First-principles data

Au4Sn2BiSb [I4/mmm, #139] / r2SCAN / electrons per atom (filled shells, Sb 5p): 3.4 / band centre from the Fermi level (filled shells, Sb 5p): -3.43 eV